## HfO4Zr (space group P-1, #2), zirconium-on-hafnium antisite (Zr_{Hf})
DD-RSH-CAM results
E(-/0) - E_VBM: 6.12 eV
E_CBM - E(-/0): 0.39 eV
E(2-/-) - E_VBM: 6.27 eV
E_CBM - E(2-/-): 0.24 eV

## HgRh2Se4 (space group Fd-3m), La on Hg's site
r2SCAN with HSE06 band edges results
remark: further charges may be stable
E(0/+) - E_VBM: 0.94 eV
E_CBM - E(0/+): 0.01 eV

## O6Sr3W (space group R-3, #148), hydrogen interstitial defect (H_{i})
DD-RSH-CAM results
E(0/+) - E_VBM: 4.78 eV
E_CBM - E(0/+): 1.58 eV
E(-/0) - E_VBM: 5.31 eV
E_CBM - E(-/0): 1.06 eV

## monoclinic HfO2 (space group P21/c, #14), magnesium-for-hafnium substitution (Mg_{Hf})
DFT-HSE06 results
E(0/+) - E_VBM: 0.83 eV
E_CBM - E(0/+): 4.88 eV
E(2-/0) - E_VBM: 1.26 eV
E_CBM - E(2-/0): 4.46 eV

## Hf2TiS6 (space group C2/m), Nb on Hf's site
DD-RSH-CAM results
E(0/+) - E_VBM: 0.87 eV
E_CBM - E(0/+): 0.64 eV

## CdSe2Zn (space group P3m1, #156), missing selenium atom (v_{Se}), 1b site (1/3, 2/3, 0.85)
r2SCAN+rVV10 with HSE06 band edges results
remark: further charges may be stable
E(0/2+) - E_VBM: 0.36 eV
E_CBM - E(0/2+): 1.40 eV

## MgHgSn2P4 (space group I-4), Hg vacancy
DFT-HSE06 results
remark: further charges may be stable
E(+/2+) - E_VBM: 0.50 eV
E_CBM - E(+/2+): 0.85 eV
E(2-/+) - E_VBM: 0.65 eV
E_CBM - E(2-/+): 0.70 eV

## K2HfH6 (space group P-62m), Ba on K's site
r2SCAN with HSE06 band edges results
remark: further charges may be stable
E(0/+) - E_VBM: 4.06 eV
E_CBM - E(0/+): 0.82 eV

## ordered inverse spinel Mg2O4Ti, lithium-for-magnesium substitution (Li_{Mg}), 4c site (0.25, 0.25, 0.38)
DD-RSH-CAM results
remark: further charges may be stable
E(-/+) - E_VBM: 2.10 eV
E_CBM - E(-/+): 5.01 eV

## CMgN2 (space group P63/mmc, #194), nitrogen self-interstitial (N_{i})
DFT-HSE06 results
E(0/+) - E_VBM: 0.51 eV
E_CBM - E(0/+): 4.46 eV
E(-/0) - E_VBM: 2.49 eV
E_CBM - E(-/0): 2.48 eV
E(2-/-) - E_VBM: 3.93 eV
E_CBM - E(2-/-): 1.04 eV

## Ca2BiO2(AsO4) (space group Cmc21), Bi on Ca's site
r2SCAN with HSE06 band edges results
remark: further charges may be stable
E(-/+) - E_VBM: 3.14 eV
E_CBM - E(-/+): 1.39 eV

## BaMgO2 (space group P4/nmm), Li on Mg's site
r2SCAN with HSE06 band edges results
remark: further charges may be stable
E(-/0) - E_VBM: 1.20 eV
E_CBM - E(-/0): 2.98 eV